We ran HSE06 hybrid DFT on CsRb3Cd2Sn2Te8 (P222, no. 16) and found that its average distance d_avg from Cs to the 10 nearest atoms is 3.870 Å.